Q: What does HSE06 hybrid DFT give for BiGa₄In(112̄0) surface [P6/mmm] (d_slab = 9.5 Å)?
A: The work function is 4.01 eV.

Q: What does DFT (PBEsol) give for a (10-11) film of Mg2LaAs2 (about 10 Å thick (on the ordered crystal's own axes), with Bi for the outermost As)?
A: The work function is 4.35 eV.